{"compound": "Ba2ThCu2Se5", "space_group": "C2/m", "system": "neutral Cu antisite on the Se site (site 1 of 3), calculated in a cell of 30 atoms", "method": "HSE06", "remark": "doubtful", "net spin moment of the cell [μB]": 0.500, "largest spin moment on one atom [μB]": 0.029}
{"compound": "Mg2HfSnO6", "space_group": "R3", "system": "vanadium atom occupying a Hf lattice site, 1/4 substitution", "method": "PBEsol", "net spin moment of the cell [μB]": 1, "largest spin moment on one atom [μB]": 0.803}